r2SCAN+rVV10 run on CsErSiS4 (space group P212121) finished: zz component of the Cs electric-field-gradient tensor in its principal axis system = 7.09 ×10²¹ V/m², (Vxx − Vyy)/Vzz at the Cs site = 0.30, magnitude of e²qQ/h at the Cs site = 0.588 MHz, highest-frequency Cs NQR line = 0.125 MHz, zz component of the Si electric-field-gradient tensor in its principal axis system = -1.11 ×10²¹ V/m², (Vxx − Vyy)/Vzz at the Si site = 0.66